Calculated properties

r²SCAN predicts that an O atom (bonded to 3 Ga; 3.29 Å from the defect) at interstitial H (charge +1; as a hydroxyl; nearest metals Ga at 2.3 Å, Ga at 2.4 Å, Ga at 2.5 Å, Ga at 2.6 Å and Ga at 3.4 Å) in amorphous Ga-Zn-O with Ga:Zn = 5:1 (remark: not checked against measurements; a learned potential made the glass; includes a lasting rearrangement of the glass; without the cell's charged background, about 0.2 eV higher per unit of positive charge; with the core hole its sign may differ) has an O 1s BE shift (initial state only) vs. mean O BE of the defect-free film of 0.21 eV and an O 1s binding energy shift without final-state effects, relative to the same atom in the absence of the defect of 0.25 eV.
r²SCAN gives Al on Zn's site next to interstitial H in zinc-blende ZnS (F-43m) (charge 0, atom: Al with 1 H at 1.64 Å and 4 S at 2.32 to 2.56 Å, part of the defect) a net Bader charge on Al in the ground state of 2.29 e.